Simulation summary

Task: estimate the DFT (r2SCAN) result for rhombohedral Cu4PdAl5O10 (R-3m).
Answer: formation energy per atom -2.27 eV atom⁻¹